[r2SCAN+rVV10] BiSb2As [P4mm, #99]: mean atomic volume = 29 Å^3/atom